| compound | symmetry | case | theory | remark | result |
|---|---|---|---|---|---|
| V5Si3 | P63/mcm | Ti substituting for V (15-fold site), 1 in 20 | DFT (PBEsol) | doubtful: two programs disagree under PBEsol | total magnetic moment per cell 0.000 Bohr magnetons |
| BaAl2S2Se2 | Cccm, No. 66 | - | optB88-vdW | doubtful | m_e* 0.64 m_e |
| intermetallic Y2ZnAl(110) slab | Fm-3m, No. 225 | slab thickness = 12.6 Å | hybrid DFT (HSE06) | - | density of electronic states g(E) within roughly 0.2 eV on either side of the Fermi level 0.759 states/eV per atom |
| intermetallic CaYZn10 | Pmmm, No. 47 | Hg at the Zn position (site 2 of 5), substituted fraction x = 1/20 | DFT-LDA | doubtful: it includes the strain energy of another functional's geometry | ΔE_sub -0.03 eV |
| intermetallic La4AlSn3 | Pmm2, No. 25 | - | DFT (r2SCAN) | - | length of lattice vector a 4.412 Å; lattice parameter b 4.827 Å; unit cell dimension c 11.94 Å |
| Sc2NbSi2 (scandium niobium silicide) | P4/mbm, No. 127 | Hf at the Sc position, substituted fraction x = 1/12 | DFT (PBEsol) | - | density of electronic states g(E) within roughly 0.4 eV on either side of the Fermi level 0.759 states/eV per atom |
| WMo2O6 (tungsten molybdenum oxide) | P42/mnm, No. 136 | (001) facet, slab thickness = 12.1 Å | DFT (r2SCAN) | - | mean nearest-neighbour distance 1.954 Å; film thickness measured between the outermost atomic centers 10.93 Å; minimum distance between any two atoms 1.884 Å |
| LiLuTe2 (lithium lutetium telluride) | P-3m1, No. 164 | (11-20) facet, slab thickness = 6.3 Å | hybrid DFT (HSE06) | - | ionization energy 5.57 eV |
| intermetallic MgSc3Pd2(110) slab | P4/mmm, No. 123 | slab thickness = 9.5 Å | DFT (PBEsol) | - | surface energy γ 1.27 J m⁻² |
| KOsOBr4 | - | Na at the K position in a sheet, substituted fraction x = 1/4 | DFT (r2SCAN) | - | electron work function 6.54 eV |
| In5AlAs2Sb4 | Pm, No. 6 | neutral Sb-on-In antisite (site 3 of 5), 24-site supercell | DFT (r2SCAN) | - | mean outward NN displacement Δr around the defect 0.108 Å; maximum host-atom displacement 0.262 Å |
| BaPt4B4 (barium platinum boride) | I4/m, No. 87 | (001) facet, slab thickness = 3.5 Å | HISS | - | density of electronic states g(E) within roughly 0.2 eV on either side of the Fermi level 0.269 states/eV per atom |
| intermetallic Ni7Sn8 | P2/m, No. 10 | neutral Sn self-interstitial, supercell of 30 atoms, under nickel-rich conditions | r2SCAN+rVV10 | - | ΔE_f 2.73 eV |
| Zr4CuP (zirconium copper phosphide) | P4/mcc, No. 124 | B at the P position, substituted fraction x = 1/4 | DFT (PBEsol) | - | density of electronic states g(E) within roughly 0.4 eV on either side of the Fermi level 0.941 states/eV per atom |
| intermetallic PdAu2In | P4/mmm, No. 123 | - | DFT (r2SCAN) | - | length of lattice vector a 4.110 Å; unit cell dimension c 4.132 Å |
| KSrRhH6 (potassium strontium rhodium hydride) | F-43m, No. 216 | - | hybrid DFT (HSE06) | - | E_f -0.58 eV/atom |
| intermetallic SrMg4Zn | Pmma, No. 51 | Ag at the Mg position (next to 6 Mg, 4 Sr and 2 Zn), substituted fraction x = 1/16 | OFR2 | - | density of electronic states g(E) within roughly 0.4 eV on either side of the Fermi level 0.490 states/eV per atom |
| La3MnGaS7 | P63 | neutral O interstitial, 24-atom cell | DFT (PBEsol) | not the ground state | total magnetic moment per cell 10 Bohr magnetons; largest local spin magnetic moment μ_spin 4.166 Bohr magnetons |
| intermetallic Ta3Ru2Al | P4/mmm, No. 123 | neutral Ta monovacancy (next to 4 Al, 4 Ru and 4 Ta), 24-atom host supercell, chemical potentials taken from the elemental phases | hybrid DFT (HSE06) | doubtful: it includes the strain energy of another functional's geometry | ΔE_f 2.51 eV |
| MgSc4C2S | P-6m2, No. 187 | - | DFT (PBEsol) | - | calculated band-gap energy 0.00 eV |
| intermetallic PtAu2(11-20) slab | P-3m1, No. 164 | slab thickness = 4.3 Å | EAM (force field) | - | surface energy γ 0.76 J m⁻² |
| intermetallic Zr2V3Ir(10-10) slab | P63/mmc, No. 194 | slab thickness = 13.3 Å | HSE12s | - | calculated band-gap energy 0.00 eV |
| Ti2MoC2Si | P-6m2, No. 187 | - | r2SCAN-L | - | density of electronic states g(E) within roughly 0.4 eV on either side of the Fermi level 0.429 states/eV per atom |
| intermetallic GdPt2In | - | slab cut parallel to the (10-10) plane, thickness ≈ 8 Å | DFT (r2SCAN) | - | electron work function 3.83 eV |
| AgMnInTe3 (silver manganese indium telluride) | P1, No. 1 | neutral Ag-on-Mn antisite, 36-site supercell | DFT (r2SCAN) | doubtful: the moment doesn't fit the electron count, so bands are partly filled on this k-mesh | total magnetic moment per cell 4.334 Bohr magnetons; largest local spin magnetic moment μ_spin 4.468 Bohr magnetons |
| Pd5Si (palladium silicide) | Cmcm, No. 63 | - | mBEEF | - | density of electronic states g(E) within roughly 0.4 eV on either side of the Fermi level 0.645 states/eV per atom |
| Ir4Ni | I4/m | (100) surface, 6.0 Å film | DFT (r2SCAN) | - | mean nearest-neighbour distance 2.600 Å; film thickness measured between the outermost atomic centers 5.159 Å; minimum distance between any two atoms 2.574 Å |
| LiLuSeS | P1, No. 1 | - | DFT (PBEsol) | - | longitudinal wave speed c_L in a polycrystal 3.950 km s⁻¹; aggregate shear-wave velocity V_S 2.334 km s⁻¹; Debye temperature derived from elastic moduli 283.5 K |
| intermetallic FePt2Ni | P4/mmm, No. 123 | In at the Ni position, substituted fraction x = 1/8 | AM05 | doubtful: it includes the strain energy of another functional's geometry | ΔE_sub 0.04 eV |
| Bi2Sb2Se3Te3 | - | As at the Se position (3-fold site) in a sheet, substituted fraction x = 1/6 | hybrid DFT (HSE06) | doubtful | electron work function 5.49 eV |
| BaPt | P63/mmc | (11-20) surface, 12.5 Å film | DFT (PBEsol) | - | surface energy γ 0.74 J m⁻² |
| UO2F2 | R-3m, No. 166 | atomically thin sheet, 2-layer | rVV10 | - | cleaving energy 0.26 J m⁻² |